* FeSn4 (space group P4/mmm): r2SCAN largest local moment 2.73 μB, μ_0M_s 0.00 T, spin polarization ratio at the Fermi energy (absolute value) 0.00 %, energy of the lowest non-ferromagnetic order relative to the ferromagnetic state -121 meV per magnetic atom
* LaCeNiPt (space group Amm2): r2SCAN (remark: the magnetic order is undecided) largest local moment 0.93 μB, μ_0M_s 0.14 T, spin polarization ratio at the Fermi energy (absolute value) 39 %, energy of the lowest non-ferromagnetic order relative to the ferromagnetic state 3 meV per magnetic atom